At the rev-vdW-DF2 level, one Al atom on a free-standing trigonal-prismatic (1H) NbS$_2$ monolayer missing one S atom from its upper face (saddle-point geometry for through-sheet diffusion) shows a sheet deformation energy of 4.15 eV.